First-principles data

With DFT (r2SCAN), we obtain for CoVTa2B4 (space group Amm2) a magnetic moment per atom of 0.00 μB per atom.
With DFT (r2SCAN), we obtain for In3Au2Sb (space group Cmmm) a theoretical band gap Eg of 0.00 eV.
With a test of r²SCAN+U's magnetic order (no splitting calculated), we obtain for Ti4O5 (space group I4/m) a mean altermagnetic spin-splitting energy calculated with the HSE06 hybrid functional of 0.000 eV.
With DFT (r2SCAN), we obtain for Mn2LiN3 (space group Cmc21) a magnetic moment per atom of 0.00 μB per atom.
With DFT (PBE), we obtain for InPtPdDy (space group P4/nmm) a bulk modulus of 113 GPa.
Calculations on LaAsS (space group Pnma) with DFT (PBE) yield a magnetic moment per atom of 0.00 μB per atom.
With DFT (r2SCAN), we obtain for NiCo2W2Si (space group Cmcm) a theoretical band gap Eg of 0.00 eV.
Calculations on MnTi6TeO16 (space group Fmmm) with r²SCAN+U yield an E_form of -2.84 eV atom⁻¹.